First-principles data

1. zircon-type O4SiZr, Ca on the Si site (Ca_{Si}): HSE (remark: this charge state isn't settled) nearest-neighbor Ca-O distance (charge state +4) 2.20 angstrom, off-center displacement of Ca (charge state +4) 1.68 angstrom, nearest-neighbor Ca-O distance (charge state +3) 2.09 angstrom, off-center displacement of Ca (charge state +3) 1.43 angstrom, nearest-neighbor Ca-O distance (charge state +1) 2.04 angstrom, off-center displacement of Ca (charge state +1) 1.35 angstrom